[r2SCAN+rVV10 with HSE06 band edges] Pnma Ca2Ge(011) on Cmcm Ta3N5(001): valence-band edge of the film above that of the substrate = 2.35 eV, conduction-band edge of the film above that of the substrate = 0.81 eV
[r2SCAN meta-GGA] ZnTe(110) contacted by CrB: interface energy E_int = 2.34 J/m2
[r2SCAN+rVV10 with HSE06 band edges] CuGaS₂(110) [I4̄2d]/CuAlS₂(110) [I4̄2d] (remark: this method missed its lab check): conduction-band edge of the film above that of the substrate = -0.64 eV
[r2SCAN+rVV10 with HSE06 band edges] ZrSeS on PtTe2 (remark: unreliable, as it has next to no gap; this method failed a lab check: barrier for holes): valence-band edge of the bottom layer above that of the top layer = 1.392 eV
[r2SCAN+rVV10] P63/mmc AuSn(0001) on F-43m SiGe(110) (remark: this method failed a lab check: work of separation): W_sep = 1.60 J/m2
[r2SCAN+rVV10 with HSE06 band edges] Cu₃NbSe₄(110) [P4̄3m]/Mg₂GeO₄(110) [Fd3̄m]: valence-band edge of the film above that of the substrate = 2.65 eV, conduction-band edge of the film above that of the substrate = -0.45 eV
[r2SCAN+rVV10 with HSE06 band edges] MgAs₄(100) [P4₁2₁2]/Si₃N₄(101̄0) [P31c]: valence-band edge of the film above that of the substrate = 0.62 eV, conduction-band edge of the film above that of the substrate = -4.12 eV
[r2SCAN with HSE06 band edges] Si(001) contacted by HfSi (remark: this method failed its lab check): electron injection barrier = 0.42 eV, hole injection barrier = 0.70 eV [lab value: HfSi on Si: Schottky barrier for electrons 0.53 eV]
[r2SCAN+rVV10] Te₂SO₇(010) [Pmn2₁]/HfPdSn(100) [F4̄3m] stack: W_sep = 0.75 J/m2, d_min (film–substrate) = 2.02 Å, interface dipole Δ = 1.84 eV
[r2SCAN with HSE06 band edges] InAlAs₂(001) contacted by YCu₅ (remark: this method failed its lab check): electron injection barrier = 0.29 eV, hole injection barrier = 1.07 eV
[r2SCAN+rVV10] MnIr(101) [P4/mmm]/BeAl₂O₄(100) [Pnma] stack: d_min (film–substrate) = 2.09 Å, interface dipole Δ = 0.78 eV
[r2SCAN with hybrid band edges] a-Sc₀.₈Hf₀.₂O₀.₉₇N₀.₄₂/4H-SiC interface (remark: a learned potential made the glass; this method failed a lab check: barrier for electrons): conduction-band edge of the insulator above that of the semiconductor = 0.025 eV
[a dielectric-dependent hybrid + SOC] junction between PbHfO₃ and CaZrO₃ (substrate: CaZrO₃(001)) (remark: this method failed a lab check: barrier for electrons): conduction-band edge of the second layer above that of the first layer = 1.973 eV
[r2SCAN+rVV10] BaPd(010) [Cmcm]/BiCuS₂(001) [Pnma] stack: d_min (film–substrate) = 2.36 Å, interface dipole Δ = -2.86 eV
[r2SCAN meta-GGA] AuGa2 on GaN(0001): interface energy E_int = 1.21 J/m2
[r2SCAN meta-GGA] β-Ga₂O₃(100) contacted by TiGa₃: interface energy E_int = 0.92 J/m2